Computed values

Formula, Symmetry, System, Method, Calculated energy gap [eV]
cubic spinel Ge3N4, -, -, DFT (LDA), 2.12
AuCuAg2Sb2, No. 115, -, DFT-r2SCAN, 0.00
NbIO4F2, No. 1, -, r2SCAN+D3(BJ), 3.63
HPbSeCl, No. 12, +3% isotropic strain within the (001) plane, DFT (LDA), 1.56